Simulation summary

Within r2SCAN, the (001) surface of NaAlSi6O(CN2)4N6 [P21] is found to have a surface energy γ of 1.26 J m⁻².

A (0001) slab of La14Ti12O45 [#149] was studied in r2SCAN, where its surface energy γ equals 0.83 J m⁻².

Within r2SCAN, a (2 0 -1) slab of Au2SnS2 [#14] is found to have a surface energy γ of 0.17 J m⁻².

Within r2SCAN, a (0001) slab of Ge2TeI2 [#166] is found to have a surface energy γ of 0.03 J m⁻².